compound & symmetry & system & theory & result \\
\hline
ScGeSe & P4/nmm & (100) surface, 5.5 Å film & r²SCAN & surface formation energy 1.20 J m-2 \\
hexagonal copper(II) sulphide & - & - & AM05 & electronic density of states near the Fermi level (within about 0.4 eV) 0.337 states/eV per atom \\